Calculated properties

r2SCAN+rVV10 predicts that KFe₂F₆ [#162] has a ΔE_f of -2.68 eV per atom. r2SCAN+rVV10 gives NaTl₂ScBr₆ [#225] a ΔE_f of -1.50 eV per atom. hybrid DFT (HSE06) gives SrHfO₃ [#62] a ΔE_f of -3.46 eV per atom. When SrHfO3 (Pnma) is measured, the formation enthalpy is -426.26 kcal/mol (298 K). DFT (PBE) gives half-Heusler LiInSn [F-43m] a ΔE_f of -0.22 eV per atom.